Computed values

Fe2Pd (P-3m1) (on the lattice of Fe2Ni) was studied in LDA (VWN), where its average DOS within approximately ±0.2 eV of the Fermi level equals 1.451 states/eV per atom, its ⟨v_F⟩ equals 3.221 10⁵ m/s and its maximum site-projected spin moment equals 0.000 μB.
hexagonal CoCuAl2 (P-6m2) was studied in rSCAN, where its average DOS within approximately ±0.2 eV of the Fermi level equals 0.325 states/eV per atom, its degree of spin polarisation around E_F equals -5.90 % and its maximum site-projected spin moment equals 1.116 μB.